Calculated properties

a (101)-oriented tetragonal ZnCuAgSiTe₄ surface [I-4, tetragonal] (a half-occupied layer of Zn termination above Te, from the bulk band edges) was studied in r2SCAN+rVV10, where its E_vac − E_VBM equals 5.0 eV.